Compound	System	Functional	Remark	⁶⁷Zn NQCC (C_Q) [MHz]
amorphous 1:1:4 indium-gallium-zinc oxide	Zn atom (bonded to 4 O; to 5 O without the defect; 3.62 Å from the defect) at an O vacancy (charge 0; the missing O was bonded to 1 In, 1 Ga and 1 Zn; nearest metals Ga at 1.4 Å, Zn at 1.5 Å, In at 2.8 Å, Ga at 3.3 Å and Zn at 3.5 Å)	HSE06 on r2SCAN geometries	such values missed their lab check; a learned potential made the glass	-8.7